Task: estimate the DFT-r2SCAN result for the (010) surface plane of monoclinic BiAs₃Se₆ in P2₁/m, no. 11 (7.7 Å thick film).
Answer: CBM depth below vacuum 4.61 eV

Q: What does r2SCAN+D3(BJ) give for monoclinic Bi₂Sb₃GaTe₉ in Cm, no. 8?
A: The average spacing between neighboring layers is 10.34 angstrom.

Task: estimate the DFT-HSE06 result for P substituting for Te (site 3 of 3) in a sheet of Sb4STe5 (1 in 10) (remark: doubtful).
Answer: total magnetization of the cell 0.500 μB and largest atomic spin magnetic moment 0.137 μB

Q: What does DFT (LDA) give for tetragonal Sr₂AgCuO₄ in P4/mmm, no. 123?
A: The enthalpy of formation is -2.08 eV atom⁻¹.

Task: estimate the DFT-PBEsol result for the (010) surface plane of monoclinic La₅YSb₆ in C2/m, no. 12 (13.6 Å thick film).
Answer: surface formation energy 1.03 J/m2

Task: estimate the DFT-r2SCAN result for MnAl in Pm-3m.
Answer: a-axis length 3.031 angstrom
Measurements on it find a = 2.98 Å (CsCl type).

Task: estimate the DFT-PBEsol result for the (100) surface plane of tetragonal Rh₃Ni in I4/mmm, no. 139 (3.7 Å thick film).
Answer: average DOS within approximately ±0.2 eV of the Fermi level 2.035 states/eV per atom, spin polarization near the Fermi level -19.55 % and largest atomic spin magnetic moment 0.459 μB

Task: estimate the HLE16 result for the (10-10) surface of RbTlI2 in R-3m (7.2 Å film).
Answer: CBM depth below vacuum 2.14 eV

Task: estimate the r2SCAN+SOC result for a neutral Au vacancy (next to 4 Al and 8 Pd) in Pd4Au3Al in I4/mmm (32-atom cell).
Answer: average DOS within approximately ±0.4 eV of the Fermi level 0.353 states/eV per atom

Q: What does DFT-HSE06 give for the (010) surface of Mg2Ta2O7 in P-1 (5.1 Å film)?
A: The ionisation energy is 7.90 eV.

Task: estimate the DFT-HSE06 result for the (101) surface plane of monoclinic Ba₅Mg₄In₄ in C2/m, no. 12 (4.7 Å thick film).
Answer: workfunction 2.22 eV

Q: What does DFT (LDA) give for the Sn(Ga) defect in monoclinic In₂GaSb₃ in C2/m, no. 12 (1 in every 4 substituted) (remark: doubtful: it includes the strain energy of another functional's geometry)?
A: The energy of substitution is -0.07 eV.